- aluminum nitride [P6_3mc, No. 186], B4 structure, compression ∥ [10-10], uniaxial stress state: DFT-r2SCAN true compressive stress (at 0.8% compressive strain) 2.82 GPa, true compressive stress (at 2% compressive strain) 7.01 GPa, true compressive stress (at 4% compressive strain) 13.9 GPa, true compressive stress (at 6% compressive strain) 20.5 GPa, true compressive stress (at 8% compressive strain) 26.2 GPa, true compressive stress (at 10% compressive strain) 31.0 GPa
- B-tantalum pentoxide, substitutional Rh impurity at the Ta site: DD-RSH-CAM (remark: less sure for a partly filled d or f shell; a charge may not be stable; the carriers may be the host's own) transition level above valence band (+3/+2) 1.32 eV, transition level below conduction band (+3/+2) 4.34 eV
- amorphous Ga-Zn oxide (Ga:Zn = 1:2), O atom (bonded to 4 Zn; 2.98 Å from the defect) at an O vacancy (charge 0; the missing O was bonded to 1 Ga and 3 Zn; nearest metals Zn at 1.5 Å, Ga at 1.7 Å, Zn at 2.0 Å, Zn at 3.1 Å and Zn at 3.2 Å): LAK on r2SCAN geometries (remark: such values missed their lab check; a learned potential made the glass) quadrupole coupling C_Q of ¹⁷O 2.35 MHz
- In2O3 in the amorphous state, O atom (of a hydroxyl; neighbours In at 2.27 Å (which has 6 O), In at 2.33 Å (6 O); H at 0.978 Å; 0.98 Å from the defect) at interstitial H (charge +1; as a hydroxyl; nearest metals In at 2.6 Å, In at 2.8 Å, In at 2.9 Å, In at 3.2 Å and In at 3.3 Å): LAK on r2SCAN geometries (remark: such values missed their lab check; a learned potential made the glass) quadrupole coupling C_Q of ¹⁷O -6.12 MHz, field-gradient asymmetry η 0.42
- 3C-SiC [F-43m], Sr on Si's site: DD-RSH-CAM transition level above valence band (+2/+1) 0.63 eV, transition level below conduction band (+2/+1) 1.81 eV, transition level above valence band (+1/0) 1.08 eV, transition level below conduction band (+1/0) 1.37 eV, transition level above valence band (0/-1) 1.78 eV, transition level below conduction band (0/-1) 0.67 eV
- hydroxylated rutile SnO2(110), with 4.7 terminal OH and 4.7 bridging OH per nm², after replacing 9.3 OH per nm² by F, A = 1.29 nm² per surface cell: r2SCAN+rVV10 (remark: sensitive to the slab's thickness) highest occupied level of the slab's upper half (relative to vacuum) -9.96 eV, lowest unoccupied level of the slab's upper half (relative to vacuum) -7.75 eV
- second transition state in the aqueous cleavage of the Ge-Ge bond of GeHF2-GeH3 (a cluster model of germanium) by F⁻, 3 further explicit waters, etchant at 1 mol/L, associative path; at this point: Ge-O forms: B3LYP-D4/C-PCM Ge-Ge distance (bond to the leaving group) 2.454 Å, magnitude of the imaginary frequency 51 cm-1, Ge-O distance (forming bond) 2.632 Å, angle between the forming bond and the bond to the leaving group 78 degrees
- low-density a-InGaZnO4 (ρ = 5.53 g/cm³), O vacancy (charge +1; the missing O was bonded to 2 Ga and 2 Zn; nearest metals Zn at 1.8 Å, Ga at 2.1 Å, Ga at 2.4 Å, Zn at 2.6 Å and Ga at 3.1 Å): LAK on r2SCAN geometries (remark: not checked against measurements; a learned potential made the glass; this form is never the stable one in HSE06) standard deviation of the whole ESR pattern from In, Ga and H hyperfine splittings 57.1 mT, standard deviation of the whole ESR pattern from In, Ga and H hyperfine splittings (without the nucleus that adds most) 2.6 mT, participation ratio of the spin (as a share of a cell of about 170 atoms) 0.042
- CpH adsorbed on Si-terminated TaSi2(10-12): RPBE//rev-vdW-DF2 (remark: the same calculation in rev-vdW-DF2 missed its lab check) adsorption energy (negative if bound) -0.15 eV, formation energy (against CH4(g) and H2(g)) 6.35 eV
- amorphous In-Ga-Zn oxide (In:Ga:Zn = 1:3:6), Zn atom (bonded to 4 O; 3.74 Å from the defect) at an O vacancy holding one H (charge +1; as H on metal; the missing O was bonded to 1 Ga and 2 Zn; nearest metals Ga at 1.8 Å, Zn at 1.9 Å, Zn at 2.3 Å, Zn at 2.6 Å and Ga at 3.3 Å): LAK on r2SCAN geometries (remark: such values missed their lab check; a learned potential made the glass) quadrupole coupling C_Q of ⁶⁷Zn 38.6 MHz
- bare Ru(0001) slab, trimethylaluminium adsorbed, slab cell with a surface area of 1.01 nm²: rev-vdW-DF2//r2SCAN+rVV10 (remark: this method missed its lab check on desorption) molecular adsorption energy (negative if bound) -1.81 eV
- Al/Co-terminated CoAl(110) with one Co atom 0.2 Å below the surface replaced by Si: r2SCAN+rVV10 on rescaled rev-vdW-DF2 geometries (remark: the same calculation in rev-vdW-DF2 missed its lab check on pure metals; the slab may have a lower magnetic state) substitution energy (Si taken from solid Si, Co returned to ferromagnetic solid Co) 0.03 eV, segregation energy (from the like site 4.1 Å deep, negative if this site is favored) -2.19 eV
- wurtzite zinc oxide [P6_3mc, No. 186], complex formed by a Zn monovacancy and a substitutional Li impurity at the Zn site, charge -2, spin 1/2, about C1 symmetry, nucleus: Zn with 4 O at 1.95 to 1.97 Å, 1.97 Å from the atom with the most spin: r2SCAN on HSE06 geometries quadrupole coupling eQVzz/h of ⁶⁷Zn 11.5 MHz, net spin on the atom (in its Voronoi cell) 0.010 electrons
- gas-phase dissociative ionization e⁻ + BMe(OtBu) → BMe + OtBu⁺ (rearranged) + 2 e⁻: r2SCAN-D4//ωB97X-D3(BJ) (remark: not checked against measurements) thermochemical threshold energy at 0 K 10.89 eV
- bare Cu(111) slab, reaction Hf(NMe2)4 → Hf(NMe2)3* + NMe2* (Hf(NMe2)4 = tetrakis(dimethylamido)hafnium) at a full inhibitor layer of butylphosphonic acid (bound by BuPO3H2 → PC4H10O3* + ½ H2; 5.4 per nm²), less one molecule per cell,, cell footprint 1.48 nm², gas pressure set to 10 Pa: transition-state theory on rev-vdW-DF2//r2SCAN+rVV10 (remark: not checked against measurements; a surface atom is drawn up, over an unknown barrier; from a constrained structure, not a true saddle; the final products' energy is unknown; the inhibitors move aside, over an unknown barrier; the reference layer relaxed to a lower form; with estimated vibrations) log10 of the net rate per site in s⁻¹, ignoring competing reactions (150 °C) -42.9, log10 of the net rate per site in s⁻¹, ignoring competing reactions (250 °C) -35.8, log10 of the net rate per site in s⁻¹, ignoring competing reactions (350 °C) -30.9
- a shorted capacitor of polar (Pca21) Hf0.5Zr0.5O2 (111) between Ru(0001) electrodes, 6 cation planes thick, ordered alloy, hcp Ru strained to fit the film, abrupt single-domain model, polarization counted from cubic fluorite, with 1/2 N added for each outermost cation at its top interface, polarized toward the top interface, planes counted from the interface that the polarization points away from: r2SCAN+rVV10 (remark: not checked against measurements) mean cation Bader charge in cation plane 1 2.57 e, mean cation Bader charge in cation plane 2 2.67 e, mean cation Bader charge in cation plane 3 2.67 e, mean cation Bader charge in cation plane 4 2.67 e, mean cation Bader charge in cation plane 5 2.67 e, mean cation Bader charge in cation plane 6 2.58 e
- reaction TaCl4⁺(g) → TaCl3⁺(g) + Cl(g): ωB97M-V//ωB97X-D3(BJ) (remark: not checked against measurements) dissociation energy at 0 K 4.71 eV
- W(110)/a-HfO2/W(110), model's 48 O atoms bonded to three Hf in the amorphous HfO2 in a stack: PBEsol on r2SCAN geometries (remark: atoms' shifts narrowly missed their lab check; one small model of the interface; the stack has a lower, rebuilt form; the shift's zero is unsure by a few tenths of an eV) mean initial-state O 1s binding-energy shift (relative to the mean line 3 to 5.5 Å from the metal in the amorphous HfO2) 0.01 eV, lowest initial-state O 1s binding-energy shift (relative to the mean line 3 to 5.5 Å from the metal in the amorphous HfO2) -0.41 eV, highest initial-state O 1s binding-energy shift (relative to the mean line 3 to 5.5 Å from the metal in the amorphous HfO2) 0.43 eV
- two-atom system of uncharged Cr and Ni in free space, zero of energy at infinitely separated atoms, lowest electronic state obtained: scalar-relativistic Hartree-Fock (remark: not checked against measurements) interaction energy (0.6 Å apart) 573.3 eV, interaction energy (0.7 Å apart) 315.6 eV, interaction energy (0.8 Å apart) 185.7 eV, interaction energy (0.9 Å apart) 114.0 eV, interaction energy (1 Å apart) 71.68 eV, interaction energy (1.1 Å apart) 46.37 eV
- the gas-phase dissociative electron attachment e⁻ + SiMe3(OtBu) → SiMe2(OtBu) + CH3⁻: PBE0-D3(BJ)//ωB97X-D3(BJ) (remark: not checked against measurements) thermochemical threshold energy at 0 K 3.86 eV
- bare (100) face of TiN, methanesulfonic acid adsorbed, slab cell with a surface area of 1.16 nm²: rev-vdW-DF2//r2SCAN+rVV10 (remark: not checked against measurements) molecular adsorption energy (negative if bound) -0.80 eV
- aqueous [Cu(NO2)(H2O)3], roughly tetrahedral, singlet, ligand bound by 1 N; ligand, in any protonation state: nitrite: B3LYP-D4/C-PCM with no outer waters highest harmonic wavenumber 3830 cm-1
- gas-phase dissociation IrCp(C2Me2)(CO) → IrCp(CO) + MeC≡CMe, C2Me2: 2-butyne: PBE0-D3(BJ)//ωB97X-D3(BJ) (remark: not checked against measurements; a ground state's spin is unsure) bond dissociation energy at 0 K 2.63 eV
- amorphous multicomponent oxide with In, Ga and Zn cations in a mole ratio of 1:3:2, O atom (bonded to 2 In and 2 Zn; to 2 In and 1 Zn without the defect; 3.82 Å from the defect) at interstitial H (charge -1; as a hydroxyl; nearest metals Ga at 2.4 Å, Ga at 2.5 Å, Zn at 2.6 Å, Zn at 2.7 Å and In at 2.8 Å): HSE06 on r2SCAN geometries (remark: such values missed their lab check; a learned potential made the glass; metals trap two of the electrons, and in HSE06 such forms are almost never as stable as charge +1) quadrupole coupling C_Q of ¹⁷O 4.01 MHz